* 3C-SiC (F-43m), Mo on C's site, charge +2, Mo relaxed off the site, no free-carrier scattering, 1e20 defects/cm³: HSE06 (partly with r2SCAN force constants) + T-matrix and Boltzmann transport (remark: the same calculation in r2SCAN missed its lab check on dopants that give free carriers; the defect's scattering is probably a little low; may not be converged in the phonon mesh; from a small supercell, whose images affect the defect strongly) lattice thermal conductivity κ$_L$ at 300 K including only the force-constant perturbation of the defect 211 W/(m·K)